Calculated properties

| Formula | Symmetry | Case | Method | Result |
|---|---|---|---|---|
| orthorhombic TaSbO5 | Pmc21 | - | rSCAN | calculated energy band gap 2.06 eV |
| orthorhombic IrMoO5 | Amm2 | +3.6% equibiaxial strain in (001) | MACE-MPA-0 (machine-learned potential) | ΔE vs. the undeformed cell 40.51 meV per atom; average in-plane stress (σ_xx + σ_yy)/2 (tensile > 0) 12.33 GPa |